Task: estimate the ωB97M-V/SMD//B3LYP-D4 with 12 explicit outer waters and a learned potential's vibrations result for the aqueous conversion of [Ru(H2P2O7)(H2O)5]⁺ (octahedral, doublet, ligand bound by 1 phosphoryl O, protonated at phosphoryl O ×2) to [Ru(H2P2O7)(H2O)4]⁺ (octahedral, doublet, ligand bound by 2 phosphoryl O, protonated at phosphoryl O ×2) (balanced by liquid water; ligand, in any protonation state: pyrophosphate) (remark: not checked against measurements; unsure by about 10 kJ/mol).
Answer: standard-state Gibbs free energy change (25 °C) 30.0 kJ mol⁻¹

Task: estimate the detailed balance with unit sticking on RPBE//rev-vdW-DF2 result for Al(CH3)Cl2 adsorbed on Al/Sc-terminated Al3Sc(111) (remark: the same calculation in rev-vdW-DF2 missed its lab check on binding energies).
Answer: log10 of the desorption rate constant in s⁻¹ at 200 °C 9.1, log10 of the desorption rate constant in s⁻¹ at 300 °C 10.3 and log10 of the desorption rate constant in s⁻¹ at 400 °C 11.2

Q: What does DD-PBE0 on HSE06 geometries give for a gallium–arsenic divacancy in gallium arsenide (charge +1, spin 1/2, about Cs symmetry, nucleus: As with 3 Ga at 2.41 to 2.44 Å, 3.63 Å from the atom with the most spin, mean of 2 alike) (remark: sensitive to the k-mesh)?
A: The ⁷⁵As nuclear quadrupole coupling constant is -49.5 MHz and the net spin within the atom's Voronoi cell is 0.055 electrons.

Task: estimate the r2SCAN+rVV10 result for an isolated MgO(110) slab of 16 cation planes built from the B1 (Fm-3m) phase (bare) (remark: not checked against measurements).
Answer: cation sublattice layer spacing L7–L8 (L1 at the surface, both faces averaged) 1.479 angstrom and cation sublattice layer spacing L8–L9 (L1 at the surface, both faces averaged) 1.482 angstrom

Task: estimate the transition-state theory on rev-vdW-DF2//r2SCAN+rVV10 result for 3-hexyne adsorbed on AlN(0001) with a mixed 3:1 NH2:NH3 termination, one group on every top Al atom (1.00 nm² cell, gas at 10 Pa) (remark: not checked against measurements; the polar slab has an unscreened field).
Answer: log10 of the fractional coverage of physisorbed or chemisorbed intact molecules in equilibrium with the gas at 250 °C, not counting reactions -8.8

Task: estimate the PBEsol (partly with r2SCAN force constants) + T-matrix and Boltzmann transport result for vanadium substituting for carbon in 3C-silicon carbide (space group F-43m, no. 216) (charge +3, V relaxed off the site, like an interstitial beside a vacancy, no free-carrier scattering, 1e20 defects/cm³) (remark: the same calculation in r2SCAN missed its lab check on dopants that give free carriers).
Answer: average defect scattering rate of 2 THz phonons from mass contrast alone 0.16 ns⁻¹, average defect scattering rate of 3 THz phonons from mass contrast alone 0.99 ns⁻¹, average defect scattering rate of 4 THz phonons from mass contrast alone 4.2 ns⁻¹, average defect scattering rate of 6 THz phonons from mass contrast alone 55 ns⁻¹, average defect scattering rate of 8 THz phonons from mass contrast alone 89 ns⁻¹ and average defect scattering rate of 12 THz phonons from mass contrast alone 42 ns⁻¹

Task: estimate the RPBE + defect scattering theory result for substitutional cobalt in gold (space group Fm-3m, no. 225) (remark: the functionals differ widely).
Answer: residual resistivity increase per at.% of defects, dilute limit 1.59 μΩ cm per at.%

Task: estimate the r2SCAN+rVV10 result for the reaction HfCl4 → HfCl3* + Cl* at a full inhibitor layer of butyltrihydroxysilane (bound by Si(nBu)(OH)3 → SiC4H11O3* + ½ H2; 5.4 per nm²) on clean tungsten (110) surface (1.48 nm² cell) (remark: not checked against measurements; the inhibitors move aside, over an unknown barrier; the top may be a constrained point on the way into the layer).
Answer: ΔE_TS (vs. separated reactants) 2.97 eV and ΔE‡ shift of the TS level by the inhibitor (inhibited − uninhibited, best site on each) 5.99 eV

Q: What does HSE give for niobium substituting for tin in rutile tin dioxide (space group P4_2/mnm, no. 136) (remark: a further charge may be stable; this method missed its lab check)?
A: The most positive stable charge state is 1 e and the lowest charge state that is stable is 0.00 e.

Task: estimate the LDA result for Sc-doped rutile TiO2 with 2 Sc replacing Ti and 1 O vacancy per 8 formula units (lowest arrangement found, (110) film at 0% biaxial strain, space group Imm2, the ideal rutile cell's axes a ≤ b, single domain at 0 K and fixed strain) (remark: the same calculation in r2SCAN+rVV10 missed its lab check; for one orientation of the dopants; r2SCAN+rVV10 missed a lab check of how strain shifts anatase's soft mode; undoped rutile TiO2 comes out much too soft).
Answer: field-induced polarization perpendicular to the film at 1 MV/cm, for the softer field polarity 1.82 μC/cm2 and stored energy density at an out-of-plane field of 1 MV/cm in the softer direction 0.92 J/cm³

Q: What does r2SCAN+rVV10 give for polar orthorhombic (Pca21) ZrO2 with Y on 6.25% of the cation sites and Ta on 6.25% of the cation sites ((001) film at 0% biaxial strain, one quasi-random Zr28Y2Ta2O64 cell)?
A: The ECN of Y is 6.8, the mean bond length around Y is 2.263 angstrom, the ECN of Zr is 6.7, the mean bond length around Zr is 2.146 angstrom, the ECN of Ta is 6.6 and the mean bond length around Ta is 2.045 angstrom.

Task: estimate the RPBE//rev-vdW-DF2 result for cyclo[CH2CH2CH2CH2CH] adsorbed on Si-terminated hexagonal MoSi2(10-11) (remark: the same calculation in rev-vdW-DF2 missed its lab check).
Answer: energy of formation from CH4(g) and H2(g) 4.65 eV

Task: estimate the r2SCAN+rVV10 result for initially bare Mo(100), after adsorbing 10.1 Cl per nm² (0.79 nm² cell) (remark: r2SCAN+rVV10's magnetism here may be an artefact).
Answer: mean Bader charge of added Cl bonded to 2 Mo -0.54 e and ⟨d(Cl–Mo)⟩ for added Cl bonded to 2 Mo 2.424 angstrom

Task: estimate the rev-vdW-DF2 result for CuO(acac) on Cu(111) (acac: acetylacetonate) (remark: this method missed its lab check).
Answer: E_f (vs. Cu(s), CH4(g), H2O(g), H2(g)) 5.74 eV

Task: estimate the PBEsol + Boltzmann transport result for ordered PtCd0.5Zn0.5 (space group P4/mmm, no. 123) (remark: the same calculation in r2SCAN missed its lab check).
Answer: electrical resistivity due to phonon scattering at 373 K, current along a 4.71 uOhm cm, ρ_c(373 K), phonon-limited 3.23 uOhm cm and phonon-limited electrical resistivity at 373 K, averaged over directions 4.09 uOhm cm

Q: What does RPBE ΔSCF on r2SCAN+rVV10 geometries give for a Si atom (in C3H9Si; bonded to 3 C, and to Al of the surface) of the adsorbed product of the step SiMe3(NMe2) → SiMe3* + NMe2* on bare Al(111) (coverage 0.91 per nm²) (remark: its lab check passed, but had no case like this; the product may have lower forms)?
A: The Si 2p3/2 BE (vs. E_F, one-point calibration to experiment) is 99.34 eV.

Task: estimate the harmonic transition-state theory on optB88-vdW//rev-vdW-DF2 result for the dissociation of Al(CH3CH(CH2)CH3)2I* into Al(CH3CH(CH2)CH3)2* and I* on Al-terminated θ-CuAl2(001) (remark: the same calculation in rev-vdW-DF2 missed its lab check on barriers).
Answer: 200 °C forward rate constant, log10(k/s⁻¹) 11.5, 300 °C forward rate constant, log10(k/s⁻¹) 11.7, 400 °C forward rate constant, log10(k/s⁻¹) 11.9, log10 k_b (s⁻¹ per site, unit coverages) at 300 °C 12.7 and log10 of the reactive sticking coefficient at 300 °C 0.0

Q: What does ωB97M-V//ωB97X-D3(BJ) give for the gas-phase dissociative ionization e⁻ + ZnH(NEtMe) → ZnH + NEtMe⁺ (rearranged) + 2 e⁻ (remark: not checked against measurements)?
A: The 0 K thermochemical limit for the reaction is 8.17 eV.

Q: What does PW6B95-D3(BJ)//ωB97X-D3(BJ) give for the reactant complex of the gas-phase ligand exchange Cu(dmap)2 + SiH2Cl2 → Cu(dmap)Cl + SiH2ClOCH(CH2N(CH3)2)(CH3) (doublet; dmap: 1-dimethylamino-2-propoxide) (remark: not checked against measurements)?
A: The relative enthalpy ΔH at 298 K (isolated reactants taken as zero) is -69.0 kJ mol⁻¹.

Task: estimate the r2SCAN+rVV10 result for the reaction Si-O + H2 → Si-H + H-O of one molecule with one Si-O bond in HfSiO4 glass (mean over 3 typical bonds) (remark: this method missed its lab check on reaction energies; a learned potential made the glass; the search is unsure in glasses with a metal; at some sites the attacked bond doesn't fully break).
Answer: energy of reaction from the separated gas molecule and glass, negative when energetically favored 1.50 eV

Task: estimate the r²SCAN result for the Cu vacancy on Al-terminated C2/m CuAl(110) (ideal cut, lowest-energy termination, cell with β = 125°) (remark: this method missed its lab check on pure metals' adatoms; its lowest form is Al vacancy plus Al on Cu's site; a lower path may exist; a lower form of the defect may exist; may depend on the cell's size; this ideal face wouldn't be stable in equilibrium; the path runs obliquely to this direction).
Answer: energy barrier to migration parallel to [1-10] 1.35 eV, energy of the saddle point for diffusion in the [1-10] direction with respect to the unreconstructed defect 0.60 eV, migration energy perpendicular to [1-10] 1.35 eV and E‡ for migration at right angles to [1-10], relative to the unreconstructed defect configuration 0.60 eV

Q: What does HSE give for a Si dangling bond with three C neighbors and an added F atom near the 4H-SiC(1-100)/SiO2 interface (0.3 Å into the 4H-SiC from interface 1) (remark: one site in one model; the site was built around H, so may be tight; a lower structure may be missing; not checked against measurements)?
A: The binding energy (positive if bound) relative to interstitial F 5.1 Å into the 4H-SiC (Fermi level at the VBM of 4H-SiC) is 4.74 eV, the binding energy (positive if bound) relative to interstitial F 5.1 Å into the 4H-SiC (Fermi level at mid-gap of 4H-SiC) is 6.68 eV and the binding energy (positive if bound) relative to interstitial F 5.1 Å into the 4H-SiC (Fermi level at the CBM of 4H-SiC) is 4.94 eV.

Task: estimate the r2SCAN on r2SCAN+rVV10 geometries result for a C atom (in C8H10O2Ru; bonded to O and Ru, and to 3 Ta of the surface; one of 2 alike) of the adsorbed product of the step Ru(dmbd)(CO)3 → Ru(dmbd)(CO)2* + CO* (dmbd = 2,3-dimethylbutadiene) on adsorbate-free Ta(110) (coverage 0.81 per nm²) (remark: the product may have lower forms).
Answer: ground-state Bader charge of C -0.37 e, final-state partial charge on C from Bader analysis, including the charge of the core hole -0.78 e and adsorbate's uptake of Bader electrons in response to core ionisation (overstates the charge transfer) 1.01

Q: What does r²SCAN give for an In atom (neighbours O at 2.06, 2.07, 2.09, 2.19 and 2.23 Å; nearest metal Zn at 3.00 Å) in amorphous InGaZnO4 (cooled at 3 K/ps) (defect-free, quenched sample 2) (remark: not checked against measurements; a learned potential made the glass)?
A: The initial-state ΔBE(In 1s) vs. the In mean in the defect-free film is -0.09 eV.

Task: estimate the HSE06 ΔSCF on r2SCAN+rVV10 geometries result for a surface O atom (bonded to H and 2 Hf; 0.1 Å above the adsorbate-free surface's top heavy atom) beside reacted EtSH (split into C2H5S (on Hf) and H (on O)) on bare monoclinic HfO2(001) (coverage 0.95 per nm²) (remark: its lab check passed, but had no case like this; the surface is metastable, as it has a lower form; other products may be lower).
Answer: O 1s BE (vs. E_vac of the adsorbate-free surface, one-point calibration to experiment) 537.73 eV and ΔE_B(O 1s) relative to the substrate line 1.69 eV

Q: What does CCSD(T)//PBE0-D3(BJ) give for the gas-phase reaction Hf(OMe)4(CO) → Hf(OMe)4 + CO (remark: not checked against measurements)?
A: The bond dissociation enthalpy (BDE) at 298 K is 5.0 kJ mol⁻¹.

Q: What does RPBE on rescaled r2SCAN geometries give for a freestanding 1.77-nm-thick (111)-oriented thin film of ruthenium monosilicide (space group Pm-3m, no. 221) (21 atomic layers, both faces Si-terminated, 300 K, current along [10-1]) (remark: not checked against measurements)?
A: The ballistic conductance per unit width for a Fermi level shift of -0.2 eV is 12.0 G₀/nm, the ballistic conductance per unit width for a Fermi level shift of -0.1 eV is 11.1 G₀/nm, the ballistic conductance per unit width for a Fermi level shift of +0.1 eV is 9.58 G₀/nm and the ballistic conductance per unit width for a Fermi level shift of +0.2 eV is 7.86 G₀/nm.

Task: estimate the PBEsol on r2SCAN geometries result for ruthenium substituting for tantalum in ditantalum nitride (space group P-31m, no. 162) (remark: not checked against measurements).
Answer: dissolution energy of Ru with elemental bulk Ru and Ta as reference states 2.20 eV

Q: What does scalar-relativistic r2SCAN give for a pair of neutral Ca and Au atoms in vacuum (lowest electronic state found, relative to the separate atoms) (remark: not checked against measurements)?
A: The interaction energy ΔE_int at 0.7 Å is 694.7 eV, the interaction energy ΔE_int at 0.8 Å is 409.6 eV, the interaction energy ΔE_int at 0.9 Å is 249.1 eV, the interaction energy ΔE_int at 1 Å is 155.9 eV, the interaction energy ΔE_int at 1.1 Å is 99.43 eV and the interaction energy ΔE_int at 1.2 Å is 63.83 eV.

Task: estimate the B3LYP-D4/C-PCM result for the fourth transition state in the aqueous cleavage of the Si-Ge bond of Si(OSiH3)2(GeH3)-GeH3 (a cluster model of SiGe under its native oxide) by F⁻ (3 further explicit waters, etchant at 1 mol/L, associative path; at this point: H transfer).
Answer: internuclear distance of the scissile Si–Ge bond to the leaving group 4.190 angstrom and absolute value of the imaginary frequency 1119 1/cm

Q: What does r²SCAN give for the complex formed by carbon substituting for silicon and boron substituting for silicon in β-silicon nitride (in its lowest form at each charge) (remark: the pair may not be bound; its two charges lie on unlike sites or axes; not checked against measurements)?
A: The ε(0/-1) − E_v is 0.94 eV, the ∂(ε(0/-1) − E_VBM)/∂P is -39 meV/GPa and the d(E_C − E_T)/dp, 0/-1 level is 54 meV/GPa.

Task: estimate the scalar-relativistic ωB97M-V result for an isolated pair of neutral Y and La atoms (lowest electronic state found, spin-unrestricted) (remark: unlike r2SCAN's).
Answer: N↑ − N↓ at 1.8 Å separation 0.00